| crystal | space group | case | theory | remark | mean distance from C to 2 O neighbours (for the defect's C) [Å] |
|---|---|---|---|---|---|
| monoclinic ZrO2 | P21/c | C on O's site next to La on Zr's site, charge +3, at a 3-fold site of O, C1 symmetry | HSE06 at r2SCAN's lattice | the structure may be metastable in r2SCAN | 1.300 |